Computed values

r²SCAN+rVV10 predicts that Ti₃ReAu₂ (P4/mmm) has a D(E) averaged from about 0.2 eV below to about 0.2 eV above EF of 0.691 states/eV per atom, a DOS spin polarization near EF of 14.78 % and a maximum site-projected spin moment of 0.899 μB.